Computed values

Crystal & System & Theory & Remark & Intensity-weighted ⟨ν̃_harm⟩ [cm-1] \\
\hline
SiO2(101) (α-cristobalite, 4.9 single silanols/nm²) & band of the bend of OH bonded to Si (mixed with the Si-O stretch of OH bonded to Si; motion of the slab's own bonds; 2 modes per cell) at the reacting site before the step O-HfBr3* + H → O-HfBr2* + HBr (earlier: HfBr4 binds at O-H and loses Br as HBr), slab model with a cell area of 1.6 nm² & r2SCAN+rVV10 & such values missed their lab check in r2SCAN+rVV10; less sure, as it couples to atoms that were held & 873 \\